Calculated properties

Q: What does DFT-PBEsol give for the Nb-Ni-Al compound NbNi2Al3 in P4/mmm?
A: The C33 is 211.0 GPa, the C44 is 125.1 GPa, the Drude ħω_p (rms average over x, y and z) is 4.877 eV, the unscreened plasma energy in the basal plane is 4.853 eV, the c-axis Drude plasma frequency is 4.923 eV and the direction-averaged ρλ is 12.12 10⁻¹⁶ Ω m².